First-principles data

Task: estimate the HSEsol result for a (0 1 0)-oriented surface of Ge₃SSeTe (space group Cm) (t_film = 9.9 Å).
Answer: calculated band gap 0.9 eV

Q: What does r2SCAN+rVV10 give for CrRh3 (space group Pm-3m)?
A: The density of states within about 0.4 eV of the Fermi level is 0.993 states/eV per atom, the spin polarisation near the Fermi level is 23.08 % and the largest spin moment on one atom is 2.729 μB.

Q: What does GAM give for a (110) slab of AlCo₂Si (~8 Å thick, indexed on the ordered crystal's axes, outermost Al replaced by In)?
A: The magnetic moment is 0.2 μB/atom.

Q: What does DFT (LDA) give for a zinc substitutional on palladium (next to 11 Ag and 1 Pd) in Ag₁₃Pd₃ (space group Amm2) (1/6 substitution) (remark: doubtful: it includes the strain energy of another functional's geometry)?
A: The substitution energy is -0.1 eV.